When LiFe2Ga4 [P4/mmm] is calculated with r2SCAN, the energy of the lowest non-altermagnetic order relative to the lowest altermagnetic order is -266.7 meV per magnetic atom. We ran r2SCAN on Fe2Al5 [P4/mmm] and found that its energy of the lowest non-altermagnetic order relative to the lowest altermagnetic order is -162.6 meV per magnetic atom. When Gd2O7Si2 [P21/c] is calculated with r2SCAN, the energy of the lowest non-altermagnetic order relative to the lowest altermagnetic order is -0.3 meV per magnetic atom. When BiO5RuSi [C2/c] is calculated with r2SCAN, the energy of the lowest non-altermagnetic order relative to the lowest altermagnetic order is -0.8 meV per magnetic atom. We ran r2SCAN on Li2Mn4GeSbN2 [P4/mmm] and found that its energy of the lowest non-altermagnetic order relative to the lowest altermagnetic order is -2.5 meV per magnetic atom. We ran r2SCAN on YCo2Al2B [P4/mmm] and found that its energy of the lowest non-altermagnetic order relative to the lowest altermagnetic order is -111.5 meV per magnetic atom. When Bi4Fe3MnO12 [Cc] is calculated with r2SCAN, the energy of the lowest non-altermagnetic order relative to the lowest altermagnetic order is 21.0 meV per magnetic atom, the average altermagnetic spin splitting is 0.035 eV and the maximum altermagnetic spin splitting is 0.16 eV. When PrCoH [I41/amd] is calculated with r2SCAN, the energy of the lowest non-altermagnetic order relative to the lowest altermagnetic order is -10.6 meV per magnetic atom. We ran r2SCAN on Cr2CsF6 [Imma] and found that its energy of the lowest non-altermagnetic order relative to the lowest altermagnetic order is -23.7 meV per magnetic atom. We ran r2SCAN on ZrRuO4 [P21212] and found that its energy of the lowest non-altermagnetic order relative to the lowest altermagnetic order is -85.6 meV per magnetic atom. When MnMo2O7 [C2/c] is calculated with r2SCAN, the energy of the lowest non-altermagnetic order relative to the lowest altermagnetic order is -9.7 meV per magnetic atom. We ran r2SCAN+U on O5SiTiV [C2/c] and found that its energy of the lowest non-altermagnetic order relative to the lowest altermagnetic order is -10.6 meV per magnetic atom. When CaMnO6YZr [Cc] is calculated with r2SCAN, the energy of the lowest non-altermagnetic order relative to the lowest altermagnetic order is -38.1 meV per magnetic atom. When Cu2MoO5 [C2/m] is calculated with r2SCAN+U, the energy of the lowest non-altermagnetic order relative to the lowest altermagnetic order is -5.6 meV per magnetic atom. We ran r2SCAN+U on F6FeMn [P21/c] and found that its energy of the lowest non-altermagnetic order relative to the lowest altermagnetic order is -13.9 meV per magnetic atom. When KCrVOS2 [Imma] is calculated with r2SCAN, the energy of the lowest non-altermagnetic order relative to the lowest altermagnetic order is -0.9 meV per magnetic atom. We ran r2SCAN+U on F3Fe [Fd-3m] and found that its energy of the lowest non-altermagnetic order relative to the lowest altermagnetic order is 0.0 meV per magnetic atom. When CuO3Ti [Cc] is calculated with r2SCAN+U, the energy of the lowest non-altermagnetic order relative to the lowest altermagnetic order is -4.2 meV per magnetic atom. We ran r2SCAN on CCo2Mo3 [P4132] and found that its energy of the lowest non-altermagnetic order relative to the lowest altermagnetic order is -17.0 meV per magnetic atom. We ran r2SCAN+U on Co2O5V [Pnnm] and found that its energy of the lowest non-altermagnetic order relative to the lowest altermagnetic order is -4.4 meV per magnetic atom. We ran r2SCAN+U on CLi2NaNiO7P [P21] and found that its energy of the lowest non-altermagnetic order relative to the lowest altermagnetic order is -3.7 meV per magnetic atom. When SrGeRuO5 [C2/c] is calculated with r2SCAN, the energy of the lowest non-altermagnetic order relative to the lowest altermagnetic order is -2.6 meV per magnetic atom. We ran r2SCAN+U on Cu2GeO4 [I41/a] and found that its energy of the lowest non-altermagnetic order relative to the lowest altermagnetic order is -1.0 meV per magnetic atom. When Rb2CrCl5·H2O [Pnma] is calculated with r2SCAN+U, the energy of the lowest non-altermagnetic order relative to the lowest altermagnetic order is -0.4 meV per magnetic atom. We ran r2SCAN+U on NiO4Ta [I41md] and found that its energy of the lowest non-altermagnetic order relative to the lowest altermagnetic order is -154.8 meV per magnetic atom. We ran r2SCAN+U on LaLuO6V2 [P21] and found that its energy of the lowest non-altermagnetic order relative to the lowest altermagnetic order is -2.2 meV per magnetic atom. When Fe3MnO10P2 [C2] is calculated with r2SCAN+U, the energy of the lowest non-altermagnetic order relative to the lowest altermagnetic order is 1.2 meV per magnetic atom, the average altermagnetic spin splitting is 0.111 eV and the maximum altermagnetic spin splitting is 0.43 eV. We ran r2SCAN+U on FeO5SiTi [Cc] and found that its energy of the lowest non-altermagnetic order relative to the lowest altermagnetic order is -2.5 meV per magnetic atom. We ran r2SCAN+U+rVV10 on I2V [Pnnm] and found that its energy of the lowest non-altermagnetic order relative to the lowest altermagnetic order is -10.1 meV per magnetic atom. When La2Mo2O7 [I41/a] is calculated with r2SCAN+U, the energy of the lowest non-altermagnetic order relative to the lowest altermagnetic order is -45.2 meV per magnetic atom. We ran r2SCAN on GaMnPd [P63/mmc] and found that its energy of the lowest non-altermagnetic order relative to the lowest altermagnetic order is -75.7 meV per magnetic atom. When O4TcTi [P-421m] is calculated with r2SCAN, the energy of the lowest non-altermagnetic order relative to the lowest altermagnetic order is -1.4 meV per magnetic atom.